Relaxed structures from a DFT study of these cases:
- a 2-atom Mg cluster on bare WC(0001), ending in W
- a single Mg adatom on bare WC(0001), ending in W
- a 3-atom Mg cluster on bare WC(0001), ending in W
- a 4-atom Mg cluster on bare WC(0001), ending in W

They can include metastable forms and reference structures, such as a clean host or a free molecule. Learned potentials proposed many of the starting structures, and made any amorphous part.

A slab (C36Mg4W48), relaxed in PBEsol with the first 36 atoms held:
88
Lattice="10.0706 0 0 -5.0353 8.7213 0 0 0 27" pbc="T T F"
W 0 0 2
W 5.035 0 2
W 2.518 1.454 2
W 7.553 1.454 2
W 0 2.907 2
W 5.035 2.907 2
W -2.518 4.361 2
W 2.518 4.361 2
W 0 5.814 2
W 5.035 5.814 2
W -2.518 7.268 2
W 2.518 7.268 2
C 1.678 0 3.416
C 6.714 0 3.416
C -0.839 1.454 3.416
C 4.196 1.454 3.416
C 1.678 2.907 3.416
C 6.714 2.907 3.416
C -0.839 4.361 3.416
C 4.196 4.361 3.416
C -3.357 5.814 3.416
C 1.678 5.814 3.416
C -0.839 7.268 3.416
C 4.196 7.268 3.416
W 0 0 4.833
W 5.035 0 4.833
W 2.518 1.454 4.833
W 7.553 1.454 4.833
W 0 2.907 4.833
W 5.035 2.907 4.833
W -2.518 4.361 4.833
W 2.518 4.361 4.833
W 0 5.814 4.833
W 5.035 5.814 4.833
W -2.518 7.268 4.833
W 2.518 7.268 4.833
C 1.681 0.002 6.249
C 6.709 0.001 6.249
C -0.838 1.454 6.246
C 1.681 2.905 6.249
C 6.709 2.906 6.249
C -0.84 4.362 6.246
C 4.196 4.358 6.25
C -3.356 5.813 6.246
C 1.679 5.815 6.246
C -0.839 7.271 6.249
C 4.195 7.266 6.246
C 4.196 1.454 6.257
W 5.032 0.004 7.671
W 2.522 1.454 7.672
W 7.554 1.454 7.654
W 0.003 2.91 7.654
W 5.032 2.903 7.671
W 2.517 4.363 7.657
W 7.551 4.359 7.655
W 0 5.819 7.655
W 5.035 5.81 7.655
W -2.519 7.265 7.657
W 2.516 7.269 7.655
W -5.032 8.719 7.654
C 6.717 0.005 9.09
C -0.823 1.454 9.073
C 4.199 1.454 9.149
C 1.681 2.914 9.091
C 6.717 2.903 9.09
C -0.844 4.377 9.08
C 4.192 4.364 9.087
C 1.675 5.824 9.088
C 6.71 5.805 9.088
C -0.843 7.265 9.087
C 4.191 7.251 9.08
C -3.354 8.715 9.09
W 7.595 1.454 10.416
W -0.015 2.927 10.425
W -2.512 4.357 10.437
W 2.512 4.374 10.425
W -0.004 5.811 10.437
W 5.031 5.817 10.437
W -2.523 7.255 10.425
W 2.524 7.272 10.437
W 5.02 8.702 10.424
W 2.469 1.454 10.489
W 5.059 2.963 10.482
W 0.024 8.665 10.482
Mg 0.826 1.452 12.797
Mg 6.037 1.452 12.811
Mg 3.554 2.984 12.886
Mg -1.483 8.642 12.886

A slab (C36Mg4W48), relaxed in RPBE with the first 36 atoms held:
88
Lattice="10.0706 0 0 -5.0353 8.7213 0 0 0 27" pbc="T T F"
W 0 0 2
W 5.035 0 2
W 2.518 1.454 2
W 7.553 1.454 2
W 0 2.907 2
W 5.035 2.907 2
W -2.518 4.361 2
W 2.518 4.361 2
W 0 5.814 2
W 5.035 5.814 2
W -2.518 7.268 2
W 2.518 7.268 2
C 1.678 0 3.416
C 6.714 0 3.416
C -0.839 1.454 3.416
C 4.196 1.454 3.416
C 1.678 2.907 3.416
C 6.714 2.907 3.416
C -0.839 4.361 3.416
C 4.196 4.361 3.416
C -3.357 5.814 3.416
C 1.678 5.814 3.416
C -0.839 7.268 3.416
C 4.196 7.268 3.416
W 0 0 4.833
W 5.035 0 4.833
W 2.518 1.454 4.833
W 7.553 1.454 4.833
W 0 2.907 4.833
W 5.035 2.907 4.833
W -2.518 4.361 4.833
W 2.518 4.361 4.833
W 0 5.814 4.833
W 5.035 5.814 4.833
W -2.518 7.268 4.833
W 2.518 7.268 4.833
C 1.678 0 6.272
C 6.715 0.003 6.275
C 4.198 1.456 6.275
C 9.228 1.454 6.275
C 1.678 2.907 6.272
C 6.714 2.907 6.284
C -0.843 4.36 6.275
C 4.198 4.358 6.275
C -3.356 5.811 6.275
C 1.679 5.814 6.272
C -0.839 7.268 6.272
C 4.196 7.268 6.272
W -0.001 0 7.699
W 5.035 0 7.698
W 2.518 1.454 7.699
W 7.551 1.457 7.717
W 0 2.907 7.699
W 5.039 2.907 7.717
W 2.518 4.36 7.699
W 7.551 4.358 7.717
W -0.001 5.814 7.699
W 5.035 5.814 7.699
W -2.518 7.267 7.699
W 2.518 7.269 7.699
C 1.687 2.907 9.148
C -0.843 7.261 9.148
C 4.192 7.275 9.148
C 1.678 0 9.153
C -0.836 1.451 9.157
C 4.192 1.452 9.157
C 6.714 2.907 9.224
C -0.836 4.364 9.157
C 4.192 4.362 9.157
C -3.356 5.819 9.157
C 1.678 5.814 9.153
C 1.679 8.717 9.157
W 0.006 0.001 10.521
W 2.515 1.448 10.521
W 0.02 2.907 10.504
W 2.515 4.367 10.521
W 0.006 5.813 10.521
W 5.025 5.832 10.504
W -2.522 7.273 10.521
W 2.514 7.263 10.521
W -0.01 8.704 10.504
W 7.581 1.404 10.577
W 4.979 2.907 10.577
W -2.489 4.41 10.577
Mg 5.774 1.278 12.98
Mg -1.477 2.906 12.98
Mg 5.772 4.536 12.979
Mg 6.714 2.909 15.246

A slab (C36Mg4W48), relaxed in PBEsol with the first 36 atoms held:
88
Lattice="10.0706 0 0 -5.0353 8.7213 0 0 0 27" pbc="T T F"
W 0 0 2
W 5.035 0 2
W 2.518 1.454 2
W 7.553 1.454 2
W 0 2.907 2
W 5.035 2.907 2
W -2.518 4.361 2
W 2.518 4.361 2
W 0 5.814 2
W 5.035 5.814 2
W -2.518 7.268 2
W 2.518 7.268 2
C 1.678 0 3.416
C 6.714 0 3.416
C -0.839 1.454 3.416
C 4.196 1.454 3.416
C 1.678 2.907 3.416
C 6.714 2.907 3.416
C -0.839 4.361 3.416
C 4.196 4.361 3.416
C -3.357 5.814 3.416
C 1.678 5.814 3.416
C -0.839 7.268 3.416
C 4.196 7.268 3.416
W 0 0 4.833
W 5.035 0 4.833
W 2.518 1.454 4.833
W 7.553 1.454 4.833
W 0 2.907 4.833
W 5.035 2.907 4.833
W -2.518 4.361 4.833
W 2.518 4.361 4.833
W 0 5.814 4.833
W 5.035 5.814 4.833
W -2.518 7.268 4.833
W 2.518 7.268 4.833
C 1.678 0 6.247
C 6.715 0.004 6.25
C 1.679 2.907 6.247
C 1.679 5.814 6.247
C -0.839 7.268 6.247
C 4.196 7.268 6.247
C 4.198 1.457 6.25
C 9.228 1.454 6.25
C 6.714 2.907 6.259
C -0.843 4.36 6.25
C 4.198 4.358 6.25
C -3.356 5.811 6.25
W -0.001 0.001 7.655
W 5.035 0 7.655
W 2.518 1.454 7.655
W 7.551 1.457 7.673
W 0.001 2.907 7.655
W 5.039 2.907 7.673
W 2.518 4.361 7.655
W 7.551 4.358 7.673
W -0.001 5.814 7.655
W 5.035 5.815 7.655
W -2.518 7.267 7.655
W 2.517 7.269 7.655
C 1.678 0 9.088
C -0.835 1.451 9.09
C 4.191 1.451 9.09
C 1.69 2.907 9.082
C -0.835 4.363 9.09
C 4.192 4.364 9.09
C -3.357 5.819 9.09
C 1.679 5.814 9.088
C -0.845 7.258 9.082
C 4.19 7.278 9.082
C 1.678 8.716 9.09
C 6.714 2.907 9.158
W 0.006 0.003 10.434
W 2.517 1.448 10.434
W 0.026 2.907 10.417
W 2.517 4.367 10.434
W 0.006 5.812 10.434
W 5.022 5.837 10.417
W -2.523 7.272 10.434
W 2.513 7.264 10.434
W -0.013 8.699 10.417
W 7.583 1.4 10.483
W 4.974 2.907 10.483
W -2.487 4.414 10.483
Mg 5.784 1.295 12.821
Mg -1.496 2.905 12.82
Mg 5.782 4.518 12.82
Mg 6.714 2.908 15.056
